Computed values

Within transition-state theory on RPBE with r2SCAN+rVV10's prefactor, a single Mn adatom at an A step (with a square microfacet) of Ag(111) (remark: the same calculation in r2SCAN+rVV10 missed its lab check on barriers; the adatom is metastable, as it's lower once it enters or rearranges the surface) is found to have a per-path rate constant for hopping along the foot of the step at 25 °C of 3.3e+07 s⁻¹, a per-path rate constant for hopping along the foot of the step at 100 °C of 3.4e+08 s⁻¹, a per-path rate constant for hopping along the foot of the step at 250 °C of 4.8e+09 s⁻¹ and a per-path rate constant for hopping along the foot of the step at 400 °C of 2.1e+10 s⁻¹.
Within RPBE//rev-vdW-DF2, Cl elimination from adsorbed SiCl4 to adsorbed SiCl3 on Si-terminated NiSi2(111) already carrying 5.2 Cl/nm² (periodic surface cell of 1.15 square nanometres) (remark: not checked against measurements) is found to have a reaction energy at infinite separation of the adsorbed species of 0.39 eV.
B interstitial inside the layer of free-standing monolayer 1T-HfS2 was studied in dielectric-dependent range-separated hybrid r2SCAN (remark: the same atoms are lower as another defect; such values missed their lab check), where its (+2/+1) level relative to the valence band maximum equals 1.24 eV, its (+2/+1) level's depth below the conduction band minimum equals 1.82 eV and its (+2/+1) transition level referenced to vacuum equals -6.26 eV.
A Si atom (in ClH2Si; bonded to 2 H and Cl, and to O of the surface) of reacted SiH2Cl2 (split into ClH2Si (on La and O) and Cl (on La)) on pristine hexagonal La2O3(0001) (0.83 nm⁻² coverage) was studied in r2SCAN ΔSCF on r2SCAN+rVV10 geometries (remark: not checked against measurements; other products may be lower; a little less sure, as it converged slowly), where its Si 2p3/2 binding energy shift with respect to Si bound to 2 H and 2 Cl atoms in gaseous SiH2Cl2 equals -2.38 eV and its Si 2p3/2 binding energy shift due to final-state effects (reference: Si attached to 2 H and 2 Cl in an isolated SiH2Cl2 molecule) equals -1.17 eV.
Within HSE06-D3(BJ)//r2SCAN+rVV10, the reaction Sn(NMe2)4 → Sn(NMe2)3* + NMe2* (dissociative adsorption) on unpassivated monoclinic HfO2(-111) surface (1.31 nm² simulation cell) (remark: not checked against measurements) is found to have an adsorption energy of the reactant before it reacts (negative values mean binding) of -3.51 eV, a reaction energy ΔE, separated reactants → product of -3.02 eV and an E(product, best site found) − E(separated reactants) of -3.83 eV.
The reaction W-O + NH3 → W-NH2 + H-O of one molecule with one W-O bond in amorphous WO3 (at one 1.7 Å bond picked as typical, with the attacked W bonded to 5 O, and the leaving O to 1 W, at the transition state) was studied in r2SCAN+rVV10 (remark: a learned potential made the glass; its cells are open ones, with large voids; the attacked bond doesn't fully break), where its net atomic charge on the attacked W (Bader) equals 3.08 e, its leaving O Bader charge equals -1.04 e, its net Bader charge on the reacting molecule's N equals -1.32 e and its Bader effective charge of the H atom that undergoes transfer equals 0.64 e.
the aqueous cleavage of the Si-F bond of Si(SiH3)3-F (a cluster model of silicon after a halogen's etch) by water (no further explicit waters, etchant at 1 mol/L, direct path with no adduct) was studied in r2SCAN-D4/SMD//B3LYP-D4 (remark: this method missed its lab check; the change with temperature is unreliable), where its log10(k_Eyring/s⁻¹) per bond at 80 °C in pure water equals -6.7 and its log10(k_Eyring/s⁻¹) per bond at 160 °C in pure water equals -3.9.
The band of the antisymmetric deformation of SiH3 bonded to Si (4 modes per cell) at the reacting site after the step Si2H6(g) → SiH3* + SiH3* (at the two atoms of one dimer (bare Si and bare Si)) on otherwise H-terminated Si(001)-2×1 (slab model with a cell area of 2.4 nm²) was studied in PBEsol (remark: not checked against measurements; the product may have lower forms), where its IR intensity per cell from the dynamic dipole normal to the surface equals 3.2 km/mol.
Within PBEsol on HSE06 geometries, N on C's site next to Si on C's site in C [Fd-3m] (charge 0, spin 1/2, about Cs symmetry, nucleus: C with 4 C at 1.53 to 1.54 Å, 3.72 Å from the atom with the most spin, mean of 2 alike) is found to have a carbon-13 contact hyperfine coupling of 14.5 MHz, a ¹³C anisotropic hyperfine parameter b (A∥ = a + 2b) of 1.18 MHz and a spin density integrated over the atom's Voronoi cell of 0.011 electrons.
Within HSE06 on r2SCAN geometries, a Ga atom (neighbours O at 1.83, 1.87 and 1.88 Å; H at 1.58 Å; nearest metal In at 3.04 Å; 1.58 Å from the defect) at an O vacancy holding one H (charge -1; as H on metal; the missing O was bonded to 1 Ga and 3 Zn; nearest metals Zn at 1.7 Å, Ga at 2.1 Å, Zn at 2.5 Å, Zn at 2.8 Å and In at 2.8 Å) in a-InGaZnO (In:Ga:Zn = 2:1:2) (remark: such values missed their lab check; a learned potential made the glass; it may ionize in a larger cell; metals trap two of the electrons, and in HSE06 such forms are almost never as stable as charge +1) is found to have a ⁷¹Ga QCC (C_Q) of 19.6 MHz and an electric field gradient asymmetry parameter of 0.76.
An O atom (bonded to 1 Ga and 3 Zn; 3.06 Å from the defect) at an O vacancy with one H 2.4 Å away (charge -1; as H on metal; the missing O was bonded to 1 Ga and 3 Zn; the metals nearest to the vacant site are Zn at 1.6 Å, Ga at 1.8 Å, Zn at 2.0 Å, Zn at 2.5 Å and Zn at 3.5 Å) in a-Ga-Zn-O (cation ratio Ga:Zn = 1:2) was studied in r²SCAN (remark: not checked against measurements; a learned potential made the glass; metals trap two of the electrons, and in HSE06 such forms are almost never as stable as charge +1; without the cell's charged background, about 0.2 eV higher per unit of positive charge; with the core hole its sign may differ), where its O 1s BE shift (initial state only) vs. mean O BE of the defect-free film equals -0.04 eV and its O 1s binding energy shift in the initial-state approximation, relative to the same atom without the defect equals -0.23 eV.
Within r2SCAN+rVV10, the reaction Si-Si + H2S → Si-SH + H-Si of one molecule with one Si-Si bond in amorphous Si:H at 10 at.% H concentration (cell composition H12Si108) (at one 2.45 Å bond picked for a low product, with the attacked Si bonded to 1 H and 3 Si, and the leaving Si to 4 Si at angles of 109°, 119° and 122° to the bond, with the molecule beside it, before it reacts) (remark: a learned potential made the glass) is found to have a net atomic charge on the attacked Si (Bader) of 0.45 e, a leaving Si Bader charge of 0.04 e, a net Bader charge on the reacting molecule's S of 0.05 e and a Bader effective charge of the H atom that undergoes transfer of -0.04 e.
An O atom (bonded to 2 In and 1 Zn; 2.91 Å from the defect) at an O vacancy (charge +2; the missing O was bonded to 3 In and 1 Zn; nearest metals In at 2.2 Å, In at 2.4 Å, Zn at 2.7 Å, In at 2.7 Å and Zn at 2.9 Å) in a-InGaZnO (In:Ga:Zn = 3:1:1) was studied in HSE06 on r2SCAN geometries (remark: such values missed their lab check; a learned potential made the glass), where its C_Q(¹⁷O) equals 5.63 MHz.
ferroelectric t-PbTiO3(001) (P4mm) between (001)-oriented platinum plates with no voltage across them (PbO-terminated, 17 cation planes thick, fcc Pt electrodes lattice-matched to the film, sharp monodomain model, top interface's terminal cations fully replaced by Ba, P pointing down, away from the top interface) was studied in r2SCAN+rVV10 (remark: not checked against measurements), where its E⊥ in the film (normal to the film plane, negative if opposing P) equals -1.9 MV/cm.
Cadmium-site sodium in cubic CdTe was studied in r2SCAN+rVV10, where its sodium Bader net charge at a total defect charge of -1 equals 0.81 e.
A Ga atom (with a share of the trapped electrons; neighbours O at 1.83, 1.86 and 1.91 Å; nearest metal In at 2.64 Å; 3.37 Å from the defect) at interstitial H (charge -1; as a hydroxyl; nearest metals In at 2.6 Å, In at 2.8 Å, In at 2.8 Å, In at 2.8 Å and Ga at 2.8 Å) in a-In-Ga-O (cation ratio In:Ga = 2:1) was studied in LAK ΔSCF on r2SCAN geometries (remark: not checked against measurements; a learned potential made the glass; metals trap two of the electrons, and in HSE06 such forms are almost never as stable as charge +1; includes a lasting rearrangement of the glass; without the cell's charged background, about 0.2 eV higher per unit of positive charge), where its gallium 2p core-level binding energy minus its mean value in the film without defects equals -0.24 eV.
Within r2SCAN-D4/SMD//B3LYP-D4 with 12 explicit outer waters, the electrode reaction [TiCl(OH)4(H2O)]⁻ + H⁺ + e⁻ ⇄ [TiCl(OH)3(H2O)2]⁻ (aqueous) (remark: the method's mean absolute error on like measurements is 0.30 V) is found to have a standard-state reduction potential referenced to SHE of -0.64 V.
cyclo[C(CH2CH3)CH2CH2CH2CH] adsorbed on Rh(100) was studied in rev-vdW-DF2 (remark: this method missed its lab check), where its adsorption energy (negative values indicate binding) equals -1.63 eV and its formation energy (reference species: CH4(g), H2(g)) equals 4.25 eV.
Within rev-vdW-DF2, AlF2I adsorbed on Al-terminated NiAl(100) is found to have a ΔZPE of adsorption of 0.01 eV, a q_ads (Bader) of -1.34 e, a ΔWF on adsorption, 1.0 nm² per adsorbate of 0.60 eV and a highest harmonic vibrational frequency of the adsorbate of 804 1/cm.
The band of the C-C stretch of CH3 bonded to C (mixed with the rock of CH3 bonded to C; the higher in wavenumber of 2 such; 2 modes per cell) at the reacting site after the step AsH2C(CH3)3(g) → AsHC(CH3)3* + H* (at two bonded surface atoms (bare Al and bare As)) on clean AlAs(110) (1.4 nm² cell) was studied in r2SCAN+rVV10 (remark: the product may have lower forms), where its harmonic freq. (intensity-weighted avg.) equals 1231 1/cm.
The removal of one surface atom as GeCl4(g) on pristine p(2×2)-reconstructed Si0.5Ge0.5(100) slab with tilted dimers after Cl adsorption at 4.9 per nm² (in-plane supercell area: 1.23 nm2) was studied in HSE06//r2SCAN+rVV10 (remark: not checked against measurements; an upper bound; one random arrangement of the alloy), where its ΔE_rem (minimum over sites found, any ligands supplied by the surface) equals 6.41 eV.
gaseous GeMe(NH2)2 (name: diamido(methyl)germanium) was studied in G0W0@ωB97X-D3(BJ)//ωB97X-D3(BJ) (remark: not checked against measurements), where its negative of the energy of occupied level 13 relative to vacuum, counted from the highest, degenerate levels grouped equals 22.4 eV, its negative of the energy of occupied level 14 relative to vacuum, counted from the highest, degenerate levels grouped equals 26.0 eV and its negative of the energy of occupied level 15 relative to vacuum, counted from the highest, degenerate levels grouped equals 26.5 eV.
Aluminum-site scandium in Al3InP4 [P-43m] (alloy with ordered site occupancies, growth conditions best suited to forming the defect, μ_Sc − μ_Sc(elemental) = -2.64 eV, μ_Al − μ_Al(elemental) = -0.74 eV) was studied in r2SCAN with HSE06 band edges (remark: not checked against measurements), where its formation energy (charge 0, Fermi level at VBM) equals 1.43 eV, its formation energy (charge -1, Fermi level at VBM) equals 4.09 eV and its defect formation energy at mid-gap equals 1.43 eV.
the reaction SiH3CH3* → CH3* + SiH3* on Si-terminated NbSi2(10-12) precovered with 7.8 CH3 per nm² (periodic surface cell of 1.53 square nanometres) was studied in r2SCAN+rVV10//rev-vdW-DF2 (remark: not checked against measurements; the surface itself rearranges; the layer rearranges into a higher form than its reference, and a lower one may exist; may include a further rebuilding of the surface), where its reaction energy at infinite separation of the adsorbed species equals 0.51 eV.